orthorhombic CoPt3Ni2Ti3 in Imm2, no. 44 by MACE-MPA-0 (machine-learned potential) → heat of formation -0.17 eV per atom